r²SCAN+rVV10 run on Ca₃BiP (calcium bismuth phosphide) (space group Pmmn, no. 59) finished: electron DOS mass mde = 0.52 m_0, effective conduction band density of states (300 K) = 9.4e+18 cm^-3, energy separation between the two lowest conduction bands = 0.61 eV, hole mass = 0.85 m_0, hole density-of-states effective mass = 1.8 m_0, VB effective density of states at 300 K = 5.9e+19 cm^-3
r2SCAN run on AcAgMo2O8 (space group P-3m1) finished: electron DOS mass mde = 13 m_0, effective conduction band density of states (300 K) = 1.1e+21 cm^-3, energy separation between the two lowest conduction bands = 0.00 eV, hole density-of-states effective mass = 38 m_0, VB effective density of states at 300 K = 5.8e+21 cm^-3, energy separation between the two highest valence bands = 0.00 eV
r²SCAN+U run on ZnCo(HPO₃)₂·5H₂O (space group P-1, no. 2) finished: electron DOS mass mde = 21 m_0, effective conduction band density of states (300 K) = 2.5e+21 cm^-3, spacing of the two lowest conduction bands in the spin channel of the CBM = 0.00 eV, separation between the spin-up and spin-down conduction band minima = 0.96 eV, hole density-of-states effective mass = 17 m_0, VB effective density of states at 300 K = 1.7e+21 cm^-3
r2SCAN run on NaNiH3 (space group Pm-3m) finished: electron DOS mass mde = 1.9 m_0, effective conduction band density of states (300 K) = 6.7e+19 cm^-3, spacing of the two lowest conduction bands in the spin channel of the CBM = 4.13 eV, hole mass = 0.41 m_0, hole density-of-states effective mass = 6.9 m_0, VB effective density of states at 300 K = 4.6e+20 cm^-3
r²SCAN+rVV10 run on tribarium diantimonide (space group P-3m1, no. 164) finished: electron DOS mass mde = 0.61 m_0, effective conduction band density of states (300 K) = 1.2e+19 cm^-3, energy separation between the two lowest conduction bands = 1.25 eV, hole mass = 0.37 m_0, hole density-of-states effective mass = 0.45 m_0, VB effective density of states at 300 K = 7.6e+18 cm^-3
r2SCAN run on NaAg₅F₈ (sodium silver fluoride) (space group C2, no. 5) finished: electron DOS mass mde = 9.6 m_0, effective conduction band density of states (300 K) = 7.5e+20 cm^-3, spacing of the two lowest conduction bands in the spin channel of the CBM = 2.11 eV, hole mass = 5.1 m_0, hole density-of-states effective mass = 5.9 m_0, VB effective density of states at 300 K = 3.6e+20 cm^-3
r2SCAN run on Sr₂BaTeO₆ (space group R-3, no. 148) finished: electron DOS mass mde = 0.45 m_0, effective conduction band density of states (300 K) = 7.7e+18 cm^-3, energy separation between the two lowest conduction bands = 0.95 eV, hole mass = 2.8 m_0, hole density-of-states effective mass = 5.3 m_0, VB effective density of states at 300 K = 3.1e+20 cm^-3
r²SCAN+rVV10 run on In3SeCl7 (space group P3m1) finished: electron DOS mass mde = 0.42 m_0, effective conduction band density of states (300 K) = 6.8e+18 cm^-3, energy separation between the two lowest conduction bands = 0.27 eV, hole mass = 5.9 m_0, hole density-of-states effective mass = 9.6 m_0, VB effective density of states at 300 K = 7.4e+20 cm^-3
r²SCAN+U run on V₂Li₃O₄F₂ (space group P2₁/m, no. 11) finished: electron DOS mass mde = 9.9 m_0, effective conduction band density of states (300 K) = 7.8e+20 cm^-3, spacing of the two lowest conduction bands in the spin channel of the CBM = 0.00 eV, separation between the spin-up and spin-down conduction band minima = 0.70 eV, hole mass = 2.3 m_0, hole density-of-states effective mass = 2.7 m_0
r2SCAN run on MnZrSe₃ (manganese zirconium selenide) (space group C2/m, no. 12) finished: electron DOS mass mde = 0.70 m_0, effective conduction band density of states (300 K) = 1.5e+19 cm^-3, spacing of the two lowest conduction bands in the spin channel of the CBM = 0.40 eV, hole mass = 0.75 m_0, hole density-of-states effective mass = 0.80 m_0, VB effective density of states at 300 K = 1.8e+19 cm^-3
r2SCAN run on In₃KO₂F₆ (space group P-3m1, no. 164) finished: electron DOS mass mde = 0.58 m_0, effective conduction band density of states (300 K) = 1.1e+19 cm^-3, energy separation between the two lowest conduction bands = 3.66 eV, hole mass = 7.2 m_0, hole density-of-states effective mass = 9.8 m_0, VB effective density of states at 300 K = 7.7e+20 cm^-3
r²SCAN+rVV10 run on HgC₃NH₄Cl₂ (space group P-1, no. 2) finished: electron DOS mass mde = 2.3 m_0, effective conduction band density of states (300 K) = 8.5e+19 cm^-3, energy separation between the two lowest conduction bands = 0.71 eV, hole mass = 1.6 m_0, hole density-of-states effective mass = 2.5 m_0, VB effective density of states at 300 K = 9.7e+19 cm^-3